Computed values

crystal; case; theory; net Bader charge on Sn in the ground state [e]; defect-induced change in the Bader charge on tin [e]
rutile tin dioxide; tin vacancy defect next to hydrogen in an interstitial position, charge -3, atom: Sn with 6 O at 1.95 to 2.16 Å, 3.1 Å from the defect; r²SCAN; 2.56; -0.02